r2SCAN+rVV10 gives GaBr3 [P21/c] a second-order elastic constant C44 of 9.8 GPa, a second-order elastic constant C55 of 7.6 GPa, a second-order elastic constant C66 of 7.5 GPa, a second-order elastic constant C15 of -0.9 GPa, a second-order elastic constant C25 of -0.7 GPa and a second-order elastic constant C35 of 2.2 GPa.